formula, symmetry, case, theory, remark, result
monoclinic hafnium(IV) oxide, P21/c, "pair made of an interstitial hydrogen atom and tungsten substituting for hafnium (H_i–W_Hf), net spin 1 μB at charge +2 and 2 μB at charge +1, in a metastable form at charge +1", HSE06, the pair isn't bound at some charges; such energies were too low in their lab check, "vertical PL energy, conduction band electron captured by the defect at q = +2 1.44 eV; vertical absorption energy for exciting an electron from the defect at charge +1 to the conduction band 3.40 eV"
monoclinic gallium sesquioxide, -, "bromine substituting for oxygen (Br_O), on the O site with 3 Ga neighbours at a mean 1.91 Å, net spin 1 μB at charge +2 and 0 μB at charge +1", HSE06, one charge is never the lowest (negative U); such energies were too low in their lab check, "vertical PL energy, conduction band electron captured by the defect at q = +2 2.59 eV"
ordered Hf0.5Zr0.5O2, Pc, "silver substituting for hafnium (Ag_Hf), net spin 1 μB at charge -2 and 0 μB at charge -3", DD-r²SCAN, such values missed their lab check, "vertical PL energy, conduction band electron captured by the defect at q = -2 2.05 eV; vertical absorption energy for exciting an electron from the defect at charge -3 to the conduction band 4.24 eV"
4H-SiC, P63mc, "Al on C's site, on the quasi-cubic site of C, net spin 1 μB at charge +2 and 2 μB at charge +1, in a metastable form at charge +1", HISS, the same atoms are lower as another defect; the spin is unsure; such values missed their lab check, "vertical PL energy, conduction band electron captured by the defect at q = +2 1.23 eV; vertical absorption energy for exciting an electron from the defect at charge +1 to the conduction band 3.18 eV; vertical optical emission energy, defect to valence band, charge +1 before capture 0.50 eV; optical ionization energy (vertical) for hole detrapping from charge +2 2.45 eV"
diamond cubic Si, Fd-3m, "interstitial F next to interstitial O, net spin 1 μB at charge 0 and 0 μB at charge -1, in a metastable form at charge 0", r²SCAN, one charge is never the lowest (negative U); such energies were too low in their lab check, "vertical PL energy, conduction band electron captured by the defect at q = 0 0.34 eV; optical ionization energy (vertical) for hole detrapping from charge 0 0.44 eV"